InKSTe (Cc) | HSE06 (remark: without LO-TO splitting) | highest zone-center phonon 336 cm-1